{"formula": "Cs2Rb2RhO4", "sg": "C2/m", "xc": "HSE06", "theoretical Eg^dir [eV]": 2.48}
{"formula": "tribarium tungstate", "sg": "No. 148", "xc": "HSE06", "theoretical Eg^dir [eV]": 4.48, "theoretical SOC-corrected band gap [eV]": 4.43, "theoretical SOC-corrected minimum direct gap [eV]": 4.44}
{"formula": "Hg2Na3O6Rh", "sg": "No. 12", "xc": "r2SCAN", "theoretical Eg^dir [eV]": 0.06, "theoretical SOC-corrected band gap [eV]": 0.06}
{"formula": "Cl6NaRuTl", "sg": "No. 5", "xc": "HSE06", "theoretical Eg^dir [eV]": 1.64}